Computed values

formula; space group; case; functional; remark; result
Cu; Fm-3m; pair of substitutional molybdenum (replacing copper) and interstitial boron atoms, 108-site supercell, 2.29 Å apart, sharing 3 host neighbours, B beside 6 Cu; RPBE on rescaled r²SCAN geometries; "not checked against measurements; the lone B has another site of nearly the same energy"; binding energy (positive if they attract) 0.488 eV
Al; Fm-3m; pair of substitutional copper (replacing aluminum) and interstitial hydrogen atoms, 108-site supercell, 3.27 Å apart, sharing 2 host neighbours, H beside 4 Al; PBEsol on rescaled r²SCAN geometries; "not checked against measurements; takes r2SCAN's k-mesh correction, which is too large for this functional"; binding energy (positive if they attract) 0.013 eV
one W atom adsorbed on a freestanding 1H-MoS2 monolayer bearing one upper-surface V_S, at 4% biaxial tension; -; -; RPBE on r²SCAN+rVV10 geometries; the same calculation in r2SCAN+rVV10 missed its lab check; "binding energy (at its deepest site, against the free atom, positive if bound) 4.88 eV; energy relative to the free atom (at the transition state for passing through) -2.81 eV; energy relative to an adatom on the pristine sheet (at its deepest site) -0.74 eV; energy relative to an adatom on the pristine sheet (at the transition state for passing through) 1.33 eV"